DFT results

Q: What does DFT (LDA) give for a monolayer of NbOBr2 isostructural with NbOI2 (at -2% strain along the metal-oxygen chain axis with the other axis held, relaxed from a polar start) (remark: the same calculation in r2SCAN+rVV10 missed its lab check; it has no polar well)?
A: The polar displacement of the metals along the metal-oxygen chain axis is 0.000 Å.